Computed values

[r2SCAN] interstitial O in a stack of amorphous HfO2 between TaN(001) electrodes, 3.3 Å inside the electrode from interface 1, 8.0×10¹³ per cm² (remark: one site in one model): length of the O atom's shortest bond, to Ta = 1.99 Å, Bader charge of the O atom = -1.28 e